DFT results

crystal	space group	method	remark	energy of mixing from NiAl3 and TiAl3 in the C2/m structure [meV/atom]
Al₉NiTi₂	P1̄	DFT (PBEsol)	doubtful: the cell and its end members may not have kept one structure	101.5